- PbNiRb2O4 (space group P2/m, #10): HSE06 largest spin moment on one atom 1.755 μB